Computed values

compound	symmetry	system	functional	result
ordered Zn0.5Cd0.5S0.25Se0.25Te0.5	P-4	2/2 SL	HSE06	theoretical E_gap 1.9 eV
Ir2Rh4Al3Ga3	Pmmm	2 + 2 superlattice	r2SCAN	D_calc 11.18 g/cc; average distance from each atom to its closest neighbor 2.588 Å; lattice parameter along the a axis 2.995 Å; b lattice parameter 8.992 Å; c-axis lattice parameter 11.98 Å; average bond length from Ga to its 8 closest atoms 2.601 Å